Calculated properties

Calculations on Na2MnGeS4 [I-4] with DFT-r2SCAN yield a net spin moment of 0.00 μB per atom. With DFT-HSE06, we obtain for Li₂SnGeS₄ [No. 8] a volume of 21.6 A^3/atom.